Li2TiCl6 (P-31m); r2SCAN+rVV10; density: 2.41 g/cm³; cohesive energy: 3.78 eV/atom
antifluorite Li2S (Fm-3m); r2SCAN+rVV10; density: 1.67 g/cm³; energy above competing phases: -793 meV/atom; cohesive energy: 3.62 eV/atom [experiment: density = 1.66 g/cm³ (given as specific gravity), cohesive energy = 247.9 kcal/mol (experimental atomization energy per formula unit)]
TaW2B2 (P4/mbm); r²SCAN; density: 16.02 g/cm³; energy above competing phases: 126 meV/atom; cohesive energy: 7.65 eV/atom; states at Fermi level: 0.45 per eV per atom
RbBiS2 (R-3m); r²SCAN; density: 5.16 g/cm³; energy above competing phases: -44 meV/atom; cohesive energy: 3.14 eV/atom